## Cd₂Rb₂Si₂O₇ (C2/c)
r2SCAN+rVV10 results
crystallographic density Dx: 4.26 g/cm^3
energy above the convex hull of competing phases: 22 meV per atom
crystal binding energy relative to isolated atoms: 4.91 eV atom⁻¹